Calculated properties

We ran HSE06 on MgAs$_2$O$_6$ in P$\bar{3}$1m and found that its calculated minimum vertical gap between the valence and conduction bands is 5.42 eV.
We ran HSEsol on Sr3BiO3Br3 in Cm and found that its calculated minimum vertical gap between the valence and conduction bands is 4.98 eV, its density ρ is 4.10 g cm⁻³ and its E$_{hull}$ (compound itself excluded from the hull) is 181 meV per atom.
When AgHgTeI in Pmma is calculated with HSE06, the calculated minimum vertical gap between the valence and conduction bands is 2.29 eV.
When BaSn$_2$Cl$_6$ in C2/m is calculated with HSE06, the calculated minimum vertical gap between the valence and conduction bands is 3.88 eV and the calculated E$_g$ (with SOC) is 3.82 eV.